Computed values

formula  symmetry  theory  compression modulus [GPa]
tetragonal MoCuZn  P4mm  PET-OMAD-S (machine-learned potential)  158